r2SCAN on HSE06 geometries gives substitutional C on the Si site next to substitutional C on the N site in β-Si3N4 (charge 0, spin 1/2, on the N site with 3 Si at a mean 1.73 Å, about Cs symmetry, nucleus: Si with 3 N at 1.72 to 1.75 Å and 1 C at 1.86 Å, 1.86 Å from the atom with the most spin) a net spin on the atom (in its Voronoi cell) of 0.015 electrons.
PBEsol on HSE06 geometries gives an interstitial Al atom in diamond cubic Si (charge +2, spin 1/2, about Td symmetry, nucleus: Si with 4 Si at 2.35 to 2.36 Å, 9.73 Å from the atom with the most spin, mean of 12 alike) (remark: another electronic state than HSE06's; not a gapped ground state in this method) a net spin on the atom (in its Voronoi cell) of 0.005 electrons.